gaseous Rh(OAc)3, name: tris(acetato)rhodium / ωB97M-V//ωB97X-D3(BJ) / Rh 4d character of the excess-electron orbital in the relaxed anion 84 % / O 2p character of the excess-electron orbital in the relaxed anion 14 % / r_rms (added-electron orbital, anion at its optimized geometry) 1.3 Å
lithium copper phosphide (LiCu2P2) (I4/mmm), r2SCAN-relaxed structure / DFT (r2SCAN) / mean Fermi velocity vF 8.44 ×10⁵ m/s
CuAl2 (I4/mcm), free-standing 1.91 nm diameter [001] nanowire, 96 atoms per repeat, as Al64Cu32 / DFT (r2SCAN) (remark: not checked against measurements) / per-atom excess energy E_exc vs. bulk (0 K) 0.269 eV per atom / excess energy per unit nominal surface area at 0 K 1.43 J/m2
model native oxide of W: a-WO3, 4.1 OH nm⁻², reaction O-H* + Ru(acac)3 → O-Ru(acac)2* + Hacac (Ru(acac)3 = tris(acetylacetonato)ruthenium), in-plane cell area 1.46 nm², pressure of the gas 10 Pa / transition-state theory on r2SCAN+rVV10 (remark: this method missed its lab check on sticking probabilities; a higher saddle may lie on the way; an unconfirmed saddle; one patch of a glass that a learned potential made) / base-10 logarithm of the per-site net rate in s⁻¹ at 150 °C, assuming no competing reactions 3.1 / base-10 logarithm of the per-site net rate in s⁻¹ at 250 °C, assuming no competing reactions 2.6 / base-10 logarithm of the per-site net rate in s⁻¹ at 350 °C, assuming no competing reactions 1.5 / base-10 logarithm of the per-site net rate in s⁻¹ at 450 °C, assuming no competing reactions 0.8